DFT results

With r²SCAN, we obtain for monoclinic ZrCuZn11 in C2/m a real part of the dielectric function at 633 nm of -0.01 and an imaginary part of the dielectric constant at a wavelength of 633 nm of 23.
With HSE06, we obtain for orthorhombic Pd14CuAu in Amm2 a calculated bandgap of 0.00 eV.
With r2SCAN+U, we obtain for triclinic La4Co3CrO12 in P-1 a number of 3d electrons per chromium atom in filled states of 4.1, an occupied Cr 3d band centre relative to the VBM of -2.38 eV, a number of 2p electrons per oxygen atom in filled states of 4.9 and an occupied O 2p band centre relative to the VBM of -3.13 eV.
Calculations on cubic Cd2Fe2O7 in Fd-3m with r2SCAN+U yield a shortest Fe–O bond length of 1.87 Å and a shortest Cd–O bond length of 2.13 Å.
Calculations on TlCoMnCl6 in P1 with r2SCAN+U+rVV10 yield a shortest Mn–Cl bond length of 2.32 Å, a shortest Co–Cl bond length of 2.37 Å and a shortest Tl–Cl bond length of 3.04 Å.
With r²SCAN, we obtain for orthorhombic CrAl2 in Cmcm a mean atomic volume of 14.1 Å³ per atom.
With r²SCAN, we obtain for Y2UO6 in Immm a calculated direct band gap of 1.98 eV and a calculated Eg (with SOC) of 1.82 eV.
With r²SCAN, we obtain for Y3Co4Al12 in P63/mmc an optical reflectivity R at 450 nm of 52 %, an optical reflectivity R at 550 nm of 52 %, an optical reflectivity R at 633 nm of 55 % and an optical reflectivity R at 650 nm of 55 %.